Calculated properties

ordered Zn0.5Cd0.5O (P4/mmm, No. 123)
functional: PET-OMAD-S (machine-learned potential)
average volume per atom: 11.5 Å³ per atom